Computed values

Within GGA-PBEsol, a (001)-oriented surface of AgPd6Mn2 (space group C2/m) (7.8 Å thick layer) (remark: not the ground state) is found to have a work function Φ of 4.87 eV. Tl2BaO2 (space group R-3m) was studied in r2SCAN+D3(BJ), where its mean atomic volume equals 22.4 Å3/atom.